MnAgCsBr4 (space group P2_1/m); r2SCAN+U+rVV10; mean electron mass: 0.39 electron masses
TiHfON2 (space group I4mm); r²SCAN; mean electron mass: 0.42 electron masses